Simulation summary

DFT-r2SCAN predicts that Ca<sub>3</sub>Pd<sub>2</sub>Pt [Cmmm] has an unscreened intraband plasma energy of 3.65 eV, a first (lowest) plasmon energy of 10.06 eV, a −ε<sub>1</sub>/ε<sub>2</sub> at 633 nm of 1.2, a solar absorptivity of the opaque material of 32 %, a daylight transmittance of a 10 nm film of 43 % and a hyperbolic bandwidth of 0.00 eV.

DFT-r2SCAN gives Ni<sub>12</sub>SiB<sub>5</sub> [Immm] an average Ni Bader charge of 0.06 e, an average Si Bader charge of 0.26 e and an average B Bader charge of -0.19 e.